Computed values

formula  case  functional  remark  result
AlN:Ga,Gd (8.33 and 8.33 cat%, respectively), layered hexagonal structure with the layers fixed flat  fully relaxed, single Al<sub>40</sub>Ga<sub>4</sub>Gd<sub>4</sub>N<sub>48</sub> SQS  r2SCAN+rVV10  not checked against measurements  a-axis lattice parameter 3.358 angstrom; cell parameter c 4.294 angstrom
perovskite superlattice with SrTiO<sub>3</sub> and LaScO<sub>3</sub> layered parallel to the (001) plane  1:1 layering, zero stress, Pc, pc axes labelled a ≤ b  LDA  not checked against measurements  cell length a 3.931 angstrom; unit-cell dimension b 3.931 angstrom; unit-cell edge length c 3.928 angstrom; V/Z 60.71 Å³; average cation–anion–cation bond angle between linked octahedra 157.3 deg; largest cell-angle deviation Δθ<sub>max</sub> from 90° 0.1 deg
layered hexagonal (held flat) AlN with Si on 8.33% of the cation sites and C on 8.33% of the anion sites  stress-free, one quasi-random Al44Si4C4N44 cell  PBEsol  not checked against measurements  a-axis lattice parameter 3.290 angstrom; cell parameter c 4.187 angstrom
rock-salt Zn<sub>0.67</sub>Mg<sub>0.33</sub>O with 8.33% of the cations replaced by Na and 4.17% of the O atoms removed for charge neutrality  fully relaxed, single Zn<sub>28</sub>Mg<sub>16</sub>Na<sub>4</sub>O<sub>46</sub> SQS  r2SCAN  not checked against measurements  a-axis lattice parameter 4.272 angstrom